Formula	Symmetry	Case	Method	Remark	Result
ordered Hf₀.₅Zr₀.₅O₂	P2₁	Re-on-Hf substitution, atomically ordered alloy	hybrid DFT (HSE06)	-	zero phonon line (hole capture at charge 0) 3.00 eV; relaxation energy (hole capture at charge 0) 1.25 eV; mean phonon energy (hole capture at charge 0) 65 meV; lower bound on the Huang Rhys factor (hole capture at charge 0) 19.2; classical barrier to nonradiative capture (hole capture at charge 0) 0.62 eV; emission peak if radiative (hole capture at charge 0) 1.75 eV
alpha-Ga₂O₃	R3̄c	Rh-on-Ga substitution	DD-RSH-CAM	-	zero phonon line (electron capture at charge +1) 3.65 eV; relaxation energy (electron capture at charge +1) 0.90 eV; mean phonon energy (electron capture at charge +1) 79 meV; lower bound on the Huang Rhys factor (electron capture at charge +1) 11.4; classical barrier to nonradiative capture (electron capture at charge +1) 2.11 eV; emission peak if radiative (electron capture at charge +1) 2.75 eV
cubic La2O3	Ia-3	interstitial Ta	hybrid DFT (HSE06)	a lower state may be missing; an unsure finite-size correction; a charge may not be stable; this method missed its lab check on levels	zero phonon line (hole capture at charge +4) 3.26 eV; relaxation energy (hole capture at charge +4) 1.21 eV; mean phonon energy (hole capture at charge +4) 59 meV; lower bound on the Huang Rhys factor (hole capture at charge +4) 20.4; classical barrier to nonradiative capture (hole capture at charge +4) 0.88 eV; emission peak if radiative (hole capture at charge +4) 2.06 eV
sphalerite (ZnS)	-	Fe-on-Zn substitution	hybrid DFT (HSE06)	this method missed its lab check on levels	zero phonon line (electron capture at charge +1) 2.71 eV; relaxation energy (electron capture at charge +1) 0.34 eV; mean phonon energy (electron capture at charge +1) 38 meV; lower bound on the Huang Rhys factor (electron capture at charge +1) 9.0; classical barrier to nonradiative capture (electron capture at charge +1) 4.09 eV; emission peak if radiative (electron capture at charge +1) 2.37 eV